Computed values

We ran r²SCAN on Co4GaS8 (space group F-43m, no. 216) and found that its mean Bader charge on cobalt atoms is 0.80 e, its mean Bader charge on gallium atoms is 1.27 e and its mean Bader charge on sulfur atoms is -0.56 e. We ran r²SCAN on La2NCl3 (space group Ibam, no. 72) and found that its mean Bader charge on lanthanum atoms is 2.00 e, its mean Bader charge on nitrogen atoms is -1.66 e and its mean Bader charge on chlorine atoms is -0.78 e. When Ba4Ag5Au2 (space group P2/m, no. 10) is calculated with r²SCAN, the mean Bader charge on barium atoms is 1.27 e, the mean Bader charge on silver atoms is -0.65 e and the mean Bader charge on gold atoms is -0.91 e. When SrPd2S3 (space group P41212) is calculated with r²SCAN, the mean Bader charge on strontium atoms is 1.60 e, the mean Bader charge on palladium atoms is 0.31 e and the mean Bader charge on sulfur atoms is -0.74 e.